DFT results

We ran HSE06 on r²SCAN geometries on an O atom (bonded to 2 In and 1 Ga; to 3 In and 1 Ga without the defect; 2.91 Å from the defect) at interstitial H (charge -1; as a hydroxyl; nearest metals Zn at 2.4 Å, Ga at 2.6 Å, In at 2.6 Å, In at 2.9 Å and Zn at 3.2 Å) in amorphous InGaZnO4 (a-InGaZnO4) (remark: such values missed their lab check; a learned potential made the glass; it may ionize in a larger cell; metals trap two of the electrons, and in HSE06 such forms are almost never as stable as charge +1; includes a lasting rearrangement of the glass) and found that its quadrupole coupling C_Q of ¹⁷O is 4.56 MHz. We ran r²SCAN on an O atom (bonded to 2 In and 2 Zn; 3.39 Å from the defect) at interstitial H (charge -1; as H on metal; nearest metals In at 1.9 Å, In at 1.9 Å, In at 3.1 Å, Zn at 3.1 Å and Zn at 3.2 Å) in amorphous indium-zinc oxide (1:2 In:Zn) (remark: such values missed their lab check; a learned potential made the glass; usually not the lowest form at this charge) and found that its quadrupole coupling C_Q of ¹⁷O is 1.91 MHz and its field-gradient asymmetry η is 0.61.